First-principles data

- Li2TiS3 in Fddd, no. 70: r2SCAN+rVV10 net magnetization 0.00 μB/atom
- Li2PbSn2 in Cmmm, no. 65: r²SCAN net magnetization 0.00 μB/atom
- PdGeSe in P213, no. 198: r²SCAN net magnetization 0.00 μB/atom
- Th2CoOsSi2 in Imm2, no. 44: r²SCAN net magnetization 0.14 μB/atom
- SrPt2Cd2 in I4/mmm: r²SCAN net magnetization 0.00 μB/atom
- antifluorite Rb2Te: r²SCAN net magnetization 0.00 μB/atom
- chalcopyrite-type CuPN2: r2SCAN+rVV10 net magnetization 0.00 μB/atom
- CsHgSbSe3 in Cmc21: r2SCAN+rVV10 net magnetization 0.00 μB/atom
- NaCuO in Cmcm, no. 63: HSE net magnetization 0.00 μB/atom
- Na8PdBi7Sb2 in P4/mmm: r²SCAN net magnetization 0.00 μB/atom
- K2TaSbO6 in Imma, no. 74: r²SCAN net magnetization 0.00 μB/atom
- LiPtCu in Cmmm: GGA-PBE net magnetization 0.00 μB/atom
- WSiO4 in C2/m, no. 12: GGA-PBEsol net magnetization 0.00 μB/atom
- Ag3AsBr6 in R-3: r²SCAN net magnetization 0.00 μB/atom
- LuRh3H8 in Pm-3m, no. 221: r²SCAN net magnetization 0.00 μB/atom
- Sc2B in Pnma, no. 62: r²SCAN net magnetization 0.00 μB/atom
- Ba3Sc2O5Te in P4/mmm, no. 123: HSE net magnetization 0.00 μB/atom
- Y3ZrC2H4 in P-3m1, no. 164: r²SCAN net magnetization 0.00 μB/atom
- Ca4PBr5 in C2/m, no. 12: r2SCAN+rVV10 net magnetization 0.00 μB/atom
- Nb3Te4 in Pm-3m, no. 221: GGA-PBEsol net magnetization 0.00 μB/atom
- ScAl2Si in I4/mmm, no. 139: r²SCAN net magnetization 0.00 μB/atom
- CsAlTiO4 in Pna21, no. 33: r²SCAN net magnetization 0.00 μB/atom
- FrGaSi2O6 in C2221: r²SCAN net magnetization 0.00 μB/atom
- Tl4Al3Ge3O12Br in P-43n, no. 218: r²SCAN net magnetization 0.00 μB/atom